[HSE06 hybrid DFT] InNi5Te (space group P4/mmm), neutral indium monovacancy, periodic cell with 28 atoms: density of electronic states g(E) within roughly 0.4 eV on either side of the Fermi level = 0.316 states/eV per atom
[GGA-PBEsol] Al4Ni3Co (space group Cmmm): density of electronic states g(E) within roughly 0.4 eV on either side of the Fermi level = 0.516 states/eV per atom, spin polarization ratio near the Fermi energy = -1.31 %, maximum atom-resolved spin moment = 0.360 μB
[GGA-PBEsol] Co6NiGe4 (space group P3m1): density of electronic states g(E) within roughly 0.4 eV on either side of the Fermi level = 1.056 states/eV per atom, spin polarization ratio near the Fermi energy = -29.90 %, maximum atom-resolved spin moment = 1.037 μB
[HSE06 hybrid DFT] InZr2C (space group R-3m), neutral boron in an interstitial position, periodic cell with 52 atoms: density of electronic states g(E) within roughly 0.4 eV on either side of the Fermi level = 0.256 states/eV per atom
[r2SCAN+SOC] In4AuNi (space group P4/mmm): density of electronic states g(E) within roughly 0.4 eV on either side of the Fermi level = 0.374 states/eV per atom
[vdW-DF-cx] ZrHfO (space group P3m1): density of electronic states g(E) within roughly 0.4 eV on either side of the Fermi level = 0.305 states/eV per atom
[r2SCAN meta-GGA] Fe5Si (space group Cmmm): density of electronic states g(E) within roughly 0.4 eV on either side of the Fermi level = 0.620 states/eV per atom, spin polarization ratio near the Fermi energy = -21.02 %, maximum atom-resolved spin moment = 2.548 μB
[r2SCAN+SOC] AlGaNAs (space group P2221), antimony-on-arsenic substitution, substitution level 1/8: density of electronic states g(E) within roughly 0.4 eV on either side of the Fermi level = 0.138 states/eV per atom
[BEEF-vdW] Sc3Pt2Zn9 (space group C2/m): density of electronic states g(E) within roughly 0.4 eV on either side of the Fermi level = 0.504 states/eV per atom
[r2SCAN meta-GGA] Hf2MoPtSi2 (space group Pmc21), Ge substituting for Si (site 1 of 2), 1 in 8: density of electronic states g(E) within roughly 0.4 eV on either side of the Fermi level = 0.565 states/eV per atom
[HSE06 hybrid DFT] GaTi2 (space group Cmcm): density of electronic states g(E) within roughly 0.4 eV on either side of the Fermi level = 0.569 states/eV per atom
[HSE12] SnAg2Au (space group P4/mmm), indium-on-silver substitution, substitution level 1/16: density of electronic states g(E) within roughly 0.4 eV on either side of the Fermi level = 0.245 states/eV per atom
[r2SCAN meta-GGA] Cs2TaBr2I4 (space group C2/m), K substituting for Cs, 1 in 8: density of electronic states g(E) within roughly 0.4 eV on either side of the Fermi level = 0.704 states/eV per atom
[GGA-PBEsol] MoVC (space group P3m1), rhenium-on-molybdenum substitution, 16.7% Re substitution: density of electronic states g(E) within roughly 0.4 eV on either side of the Fermi level = 0.484 states/eV per atom
[GGA-PBEsol] NiPtFe2 (space group I4/mmm), zinc-on-iron substitution, substitution level 1/16: density of electronic states g(E) within roughly 0.4 eV on either side of the Fermi level = 0.793 states/eV per atom, spin polarization ratio near the Fermi energy = -26.33 %, maximum atom-resolved spin moment = 2.764 μB
[r2SCAN meta-GGA] Mo2BC (molybdenum boron carbide) (space group Cmcm): density of electronic states g(E) within roughly 0.4 eV on either side of the Fermi level = 0.366 states/eV per atom
[GGA-PBEsol] AlZnY2 (space group Fm-3m), neutral zinc on the aluminum site, periodic cell with 32 atoms: density of electronic states g(E) within roughly 0.4 eV on either side of the Fermi level = 0.702 states/eV per atom
[HSEsol] Al3PdTa2 (space group P63/mmc), neutral aluminum monovacancy, periodic cell with 36 atoms: density of electronic states g(E) within roughly 0.4 eV on either side of the Fermi level = 0.377 states/eV per atom
[HSEsol] B20 AlPt (space group P213), zinc-on-platinum substitution, substitution level 1/16: density of electronic states g(E) within roughly 0.4 eV on either side of the Fermi level = 0.101 states/eV per atom
[GGA-PBEsol] Cu5PdBaP2 (space group P4/mmm), selenium-on-phosphorus substitution, substitution level 1/8: density of electronic states g(E) within roughly 0.4 eV on either side of the Fermi level = 0.390 states/eV per atom
[r2SCAN meta-GGA] Ta2Nb2TiC5 (space group R3m), V substituting for Nb (site 2 of 2), 1 in 8: density of electronic states g(E) within roughly 0.4 eV on either side of the Fermi level = 0.330 states/eV per atom
[r2SCAN meta-GGA] La2YAg (space group C2/m), neutral Ag interstitial, 32-atom cell: density of electronic states g(E) within roughly 0.4 eV on either side of the Fermi level = 1.076 states/eV per atom
[N12] Cu4RhMg5 (space group P4/mmm), lithium-on-magnesium substitution (site 2 of 3), substitution level 1/20: density of electronic states g(E) within roughly 0.4 eV on either side of the Fermi level = 0.312 states/eV per atom
[OFR2] Sc5Sb4Se (space group Immm), neutral Sb interstitial, 30-atom cell: density of electronic states g(E) within roughly 0.4 eV on either side of the Fermi level = 0.289 states/eV per atom
[r2SCAN meta-GGA] RuCo2Nb3Si3 (space group Amm2): density of electronic states g(E) within roughly 0.4 eV on either side of the Fermi level = 0.638 states/eV per atom, spin polarization ratio near the Fermi energy = -0.85 %, maximum atom-resolved spin moment = 0.644 μB, energy relative to the composition-weighted average of NbRuSi and NbCoSi in their P-62m forms = -2.537 meV atom⁻¹
[HSE06 hybrid DFT] ZnScY2 (space group P4mm), neutral carbon in an interstitial position, periodic cell with 32 atoms: density of electronic states g(E) within roughly 0.4 eV on either side of the Fermi level = 0.844 states/eV per atom
[AM05] ZnCu3Au12 (space group P4/mmm): density of electronic states g(E) within roughly 0.4 eV on either side of the Fermi level = 0.286 states/eV per atom
[r2SCAN+rVV10] Cu2Nb (space group P6/mmm) (remark: doubtful): density of electronic states g(E) within roughly 0.4 eV on either side of the Fermi level = 0.293 states/eV per atom
[HSE06 hybrid DFT] TaMoNiAl (space group F-43m), Re substituting for Mo, 12.5% Re: density of electronic states g(E) within roughly 0.4 eV on either side of the Fermi level = 0.255 states/eV per atom
[r2SCAN meta-GGA] NiCoCa2N2 (space group Pmmm), neutral helium in an interstitial position, periodic cell with 24 atoms (remark: doubtful: the cells may be in different spin or electronic states, so their differences needn't come from the stated change): density of electronic states g(E) within roughly 0.4 eV on either side of the Fermi level = 0.456 states/eV per atom
[HSE06 hybrid DFT] Ag3Pd5 (space group Cmmm): density of electronic states g(E) within roughly 0.4 eV on either side of the Fermi level = 0.505 states/eV per atom, G_H = 44.17 GPa, aggregate Young's modulus Y (VRH) = 119.5 GPa, Poisson's ratio ν_H in the Hill approximation = 0.353, aggregate compressional wave velocity V_P = 4.168 km s⁻¹, transverse wave speed c_T in a polycrystalline solid = 1.987 km s⁻¹
[r2SCAN meta-GGA] BaIr2In9 (space group P6/mmm), Ru substituting for Ir, 1 in 4: density of electronic states g(E) within roughly 0.4 eV on either side of the Fermi level = 0.213 states/eV per atom